Computed values

reduced-density amorphous InGaZnO4 (ρ = 5.53 g cm⁻³), In atom (neighbours O at 2.04, 2.13, 2.13, 2.17 and 2.17 Å; nearest metal Zn at 3.01 Å; 4.26 Å from the defect) at an O vacancy with one H 2.6 Å away (charge 0; as H on metal; the missing O was bonded to 1 Ga and 3 Zn; the metals nearest to the vacant site are Ga at 2.0 Å, Zn at 2.3 Å, Zn at 2.6 Å, Zn at 2.8 Å and Zn at 3.3 Å) by r2SCAN (remark: a learned potential made the glass; the structure isn't a minimum in HSE06; it may ionize in a larger cell; this form is never the stable one in HSE06) -> net s spin on the atom (in its PAW sphere) 0.009 electrons, net p spin on the atom (in its PAW sphere) 0.002 electrons, net d spin on the atom (in its PAW sphere) 0.000 electrons